Formula, Space group, Functional, Remark, "E_mix (ref. Sr2OsRhO6 and Ba2OsRhO6, both R-3) [meV per atom]"
BaSrOsRhO6, R3, HSE06, doubtful: it includes the strain energy of another functional's geometry, 9.955